Computed values

Pt₃Hg (space group Pm3̄m) was studied in DFT (r2SCAN), where its density of states within about 0.2 eV of the Fermi level equals 0.952 states/eV per atom and its mean Fermi velocity equals 4.011 10⁵ m/s. Pb₅C₄Ge (space group R3m) (at 5 GPa) was studied in DFT (LDA), where its density of states within about 0.2 eV of the Fermi level equals 0.164 states/eV per atom.